According to CCSD(T)//ωB97X-D3(BJ), the gas-phase protolysis SnCl4 + HN(CH3)2 → Sn(N(CH3)2)Cl3 + HCl (remark: the same calculation in ωB97M-V missed its lab check on activation energies; the saddle lies below the separated products; its basis overbinds saddles with such heavy atoms, so the barrier is probably too low) has an activation enthalpy at 298 K (from separated reactants, singlet path) of 27.5 kJ/mol.
At the PBE0-D3(BJ)//ωB97X-D3(BJ) level, the gas-phase protolysis SiHCl2OCH3 + CH3OH → SiHCl(OCH3)2 + HCl (remark: the same calculation in ωB97M-V missed its lab check on activation energies; part of the path wasn't followed, so the barrier may be higher) shows an activation enthalpy at 298 K (from separated reactants, singlet path) of 43.5 kJ/mol.
At the ωB97M-V//ωB97X-D3(BJ) level, the gas-phase oxidative addition Rh(MeCp) + CH3OH → RhH(CH3O)(MeCp) (remark: this method missed its lab check on activation energies) shows an activation enthalpy at 298 K (from separated reactants, singlet path) of 10.9 kJ/mol.
According to PBE0-D3(BJ)//ωB97X-D3(BJ), the Ga(CH₂)(CH₃)₂ + OH abstraction channel of the gas-phase O + Ga(CH₃)₃ reaction (remark: the same calculation in ωB97M-V missed its lab check on activation energies; the saddle lies below the separated products) has an activation enthalpy at 298 K (from separated reactants, triplet path) of -68.1 kJ/mol.
At the r²SCAN-D4//ωB97X-D3(BJ) level, the gas-phase reaction HfCp2Cl2 + Si(OSiH3)3 → HfCp2Cl + SiCl(OSiH3)3 (second reactant: a molecular model of an E′ centre, which is a threefold Si with an unpaired electron; surface modeled: silica) (remark: not checked against measurements; strong spin-orbit coupling is left out) shows an activation enthalpy at 298 K (from separated reactants, doublet path) of -0.7 kJ/mol.
At the PBE0-D3(BJ)//ωB97X-D3(BJ) level, the homogeneous gas-phase protolytic reaction between GeH₄ and CH₃C(O)OH producing GeH₃OC(CH₃)(O) and H₂ (remark: the same calculation in ωB97M-V missed its lab check on activation energies) shows an activation enthalpy at 298 K (from separated reactants, singlet path) of 136.2 kJ/mol.
At the PW6B95-D3(BJ)//ωB97X-D3(BJ) level, the gas-phase oxygen transfer Ir(Me-amd)(CO) + N2O → IrO(Me-amd)(CO) + N2 (Me-amd: N,N'-dimethylacetamidinate) (remark: the same calculation in ωB97M-V missed its lab check on activation energies; strong spin-orbit coupling is left out; a far lower saddle may exist) shows an activation enthalpy at 298 K (from separated reactants, triplet path) of 55.8 kJ/mol.
At the PBE0-D3(BJ)//ωB97X-D3(BJ) level, the homogeneous gas-phase protolytic reaction between MoOF₄ and H₂O₂ producing MoO(OOH)F₃ and HF (remark: the same calculation in ωB97M-V missed its lab check on activation energies) shows an activation enthalpy at 298 K (from separated reactants, singlet path) of 30.2 kJ/mol.
According to PBE0-D3(BJ)//ωB97X-D3(BJ), the gas-phase reaction of Ni(acac)2 with SiH₂Cl₂ to form Ni(SiHCl₂)(acac) and acetylacetone (Hacac) (Hacac: acetylacetone (enol), acac: acetylacetonate) (remark: not checked against measurements; the saddle lies below the separated products; a ground state's spin is unsure) has an activation enthalpy at 298 K (from separated reactants, singlet path) of 123.6 kJ/mol.
At the PW6B95-D3(BJ)//ωB97X-D3(BJ) level, the gas-phase silylation TaH3Cp2 + SiH4 → TaH3(SiH3)Cp + CpH (remark: not checked against measurements; the saddle lies below the separated products) shows an activation enthalpy at 298 K (from separated reactants, singlet path) of 191.3 kJ/mol.
According to PW6B95-D3(BJ)//ωB97X-D3(BJ), the gas-phase ligand-exchange reaction Pt(CH₃)₂(CO)₂ + SiCl(CH₃)₃ → Pt(CH₃)Cl(CO)₂ + Si(CH₃)₄ (remark: not checked against measurements) has an activation enthalpy at 298 K (from separated reactants, singlet path) of 197.4 kJ/mol.
At the PBE0-D3(BJ)//ωB97X-D3(BJ) level, the gas-phase abstraction Ru(CH2CHCHCH2)(PhEt) + Br → Ru(cyclo[C(CHCH3)CHCHCHCHCH])(CH2CHCHCH2) + HBr (PhEt: ethylbenzene) (remark: the same calculation in ωB97M-V missed its lab check on activation energies; the saddle lies below the separated products) shows an activation enthalpy at 298 K (from separated reactants, doublet path) of -40.0 kJ/mol.
At the r²SCAN-D4//ωB97X-D3(BJ) (ωB97X-V for some structures) level, the homogeneous gas-phase protolytic reaction between RuOF₄ and HCOOH producing RuO(HCOO)F₃ and HF (remark: the same calculation in ωB97M-V missed its lab check on activation energies; the saddle lies below the separated products) shows an activation enthalpy at 298 K (from separated reactants, singlet path) of -28.7 kJ/mol.
According to ωB97M-V//ωB97X-D3(BJ), the gas-phase ligand exchange Cu(P(CH3)3)(acac) + Al(CH3)3 → Cu(P(CH3)3)(CH3) + Al(acac)(CH3)2 (acac: acetylacetonate) (remark: not checked against measurements; a far lower saddle may exist) has an activation enthalpy at 298 K (from separated reactants, singlet path) of -38.4 kJ/mol.
According to PBE0-D3(BJ)//ωB97X-D3(BJ), the homogeneous gas-phase protolytic reaction between W(CH₃O)Br₄ and CH₃OH producing W(CH₃O)₂Br₃ and HBr (remark: the same calculation in ωB97M-V missed its lab check on activation energies; strong spin-orbit coupling is left out) has an activation enthalpy at 298 K (from separated reactants, doublet path) of -20.0 kJ/mol.
At the ωB97M-V//ωB97X-D3(BJ) level, the protolytic cleavage of a ligand from NbBr₅ by CH₃CH(CH₃)OH yielding Nb(CH₃CH(CH₃)O)Br₄ and HBr in the gas phase (remark: this method missed its lab check on activation energies) shows an activation enthalpy at 298 K (from separated reactants, singlet path) of -12.0 kJ/mol.
At the PBE0-D3(BJ)//ωB97X-D3(BJ) level, the gas-phase ligand-exchange reaction YCl₃ + SiH₂I₂ → YCl₂I + SiH₂ClI (remark: not checked against measurements) shows an activation enthalpy at 298 K (from separated reactants, singlet path) of 1.6 kJ/mol.
At the r²SCAN-D4//ωB97X-D3(BJ) level, the gas-phase oxygen transfer IrCp + N2O → IrOCp + N2 (remark: the same calculation in ωB97M-V missed its lab check on activation energies; strong spin-orbit coupling is left out) shows an activation enthalpy at 298 K (from separated reactants, triplet path) of -139.3 kJ/mol.
According to ωB97M-V//ωB97X-D3(BJ), the gas-phase oxidative addition Mo(EtCp)2 + NH3 → MoH(EtCp)2(NH2) (remark: this method missed its lab check on activation energies) has an activation enthalpy at 298 K (from separated reactants, singlet path) of 74.2 kJ/mol.
At the ωB97M-V//ωB97X-D3(BJ) level, the gas-phase ligand exchange TiCpCl3 + AlCl3 → TiCl4 + AlCpCl2 (remark: not checked against measurements) shows an activation enthalpy at 298 K (from separated reactants, singlet path) of 90.7 kJ/mol.
According to r²SCAN-D4//ωB97X-D3(BJ), the gas-phase ligand exchange NiH(tmeda)Cl + BH3 → NiH2(tmeda) + BH2Cl (tmeda: tetramethylethylenediamine) (remark: not checked against measurements; the saddle lies below the separated products; a ground state's spin is unsure) has an activation enthalpy at 298 K (from separated reactants, singlet path) of -25.4 kJ/mol.
At the r²SCAN-D4//ωB97X-D3(BJ) level, the gas-phase oxygen transfer Rh(acac)(cod) + N2O → RhO(acac)(cod) + N2 (acac: acetylacetonate, cod: 1,5-cyclooctadiene) (remark: the same calculation in ωB97M-V missed its lab check on activation energies; a far lower saddle may exist) shows an activation enthalpy at 298 K (from separated reactants, triplet path) of 150.9 kJ/mol.
According to PBE0-D3(BJ)//ωB97X-D3(BJ), the gas-phase protolysis NbH2F3 + H2 → NbH3F2 + HF (remark: the same calculation in ωB97M-V missed its lab check on activation energies) has an activation enthalpy at 298 K (from separated reactants, singlet path) of 109.3 kJ/mol.
At the CCSD(T)//ωB97X-D3(BJ) level, the homogeneous gas-phase protolytic reaction between WOF₄ and CH₃SH producing WO(CH₃S)F₃ and HF (remark: the same calculation in ωB97M-V missed its lab check on activation energies; the saddle lies below the separated products; its basis overbinds saddles with such heavy atoms, so the barrier is probably too low) shows an activation enthalpy at 298 K (from separated reactants, singlet path) of 38.0 kJ/mol.
At the PBE0-D3(BJ)//ωB97X-D3(BJ) level, the gas-phase protolysis MnCp2 + PH3 → Mn(PH2)Cp + CpH (remark: the same calculation in ωB97M-V missed its lab check on activation energies; a ground state's spin is unsure) shows an activation enthalpy at 298 K (from separated reactants, sextet path) of 68.4 kJ/mol.
According to PBE0-D3(BJ)//ωB97X-D3(BJ), the homogeneous gas-phase protolytic reaction between WF₄I₂ and HI producing WF₃I₃ and HF (remark: the same calculation in ωB97M-V missed its lab check on activation energies) has an activation enthalpy at 298 K (from separated reactants, singlet path) of 110.4 kJ/mol.
According to r²SCAN-D4//ωB97X-D3(BJ), the protolytic cleavage of a ligand from RhCl₃ by CH₃C(O)OH yielding Rh(CH₃C(O)O)Cl₂ and HCl in the gas phase (remark: the same calculation in ωB97M-V missed its lab check on activation energies; a ground state's spin is unsure) has an activation enthalpy at 298 K (from separated reactants, triplet path) of -57.1 kJ/mol.
At the PW6B95-D3(BJ)//ωB97X-D3(BJ) level, the gas-phase ligand-exchange reaction Ti(CH₃)Cl₃ + SiH(CH₃)₃ → TiH(CH₃)Cl₂ + SiCl(CH₃)₃ (remark: not checked against measurements) shows an activation enthalpy at 298 K (from separated reactants, singlet path) of 91.8 kJ/mol.
According to PW6B95-D3(BJ)//ωB97X-D3(BJ), the homogeneous gas-phase protolytic reaction between Ta(CH₃O)₂Br₃ and CH₃OH producing Ta(CH₃O)₃Br₂ and HBr (remark: the same calculation in ωB97M-V missed its lab check on activation energies) has an activation enthalpy at 298 K (from separated reactants, singlet path) of -0.4 kJ/mol.
At the CCSD(T)//ωB97X-D3(BJ) level, the gas-phase protolysis SiH3N(CH3)2 + CH3SH → SiH3SCH3 + HN(CH3)2 (remark: the same calculation in ωB97M-V missed its lab check on activation energies; part of the path wasn't followed, so the barrier may be higher) shows an activation enthalpy at 298 K (from separated reactants, singlet path) of 63.2 kJ/mol.
According to ωB97M-V//ωB97X-D3(BJ), the homogeneous gas-phase protolytic reaction between SiHCl₂NH₂ and NH₃ producing SiCl₂(NH₂)₂ and H₂ (remark: this method missed its lab check on activation energies) has an activation enthalpy at 298 K (from separated reactants, singlet path) of 125.2 kJ/mol.
At the PBE0-D3(BJ)//ωB97X-D3(BJ) level, the gas-phase protolysis Pt(MeCp)(CH3)I2 + HI → Pt(MeCp)I3 + CH4 (remark: the same calculation in ωB97M-V missed its lab check on activation energies) shows an activation enthalpy at 298 K (from separated reactants, singlet path) of 116.5 kJ/mol.